Calculated properties

1. aq. HO2⁻ oxidation of Ge(SiH3)(OH)2-SiH3 (Ge-Si bond, cluster model for SiGe), no further explicit waters, etchant at 1 mol/L, an alternative to the lowest path found, multistep oxidation: r2SCAN-D4/SMD//B3LYP-D4 (remark: this method missed its lab check; with so few waters the barrier may be far off; ωB97M-V's barriers for Ge and SiGe are far above those from measured etch rates) Gibbs free energy barrier at 25 °C (largest rise from the reactants or any preceding minimum) 9.9 kJ/mol